First-principles data

PtPdNd₂O₅ in P4₁, tetragonal; r2SCAN meta-GGA; shear modulus 61 GPa; Young's modulus 162 GPa
Ag<sub>2</sub>InBS<sub>4</sub> in I-4, tetragonal; r2SCAN meta-GGA; shear modulus 18 GPa; Young's modulus 49 GPa
TiNF in P4/nmm; r2SCAN+rVV10; shear modulus 47 GPa; Young's modulus 116 GPa
Rb<sub>7</sub>BaHfNb<sub>7</sub>O<sub>24</sub> in R3m, rhombohedral; r2SCAN meta-GGA; shear modulus 60 GPa; Young's modulus 154 GPa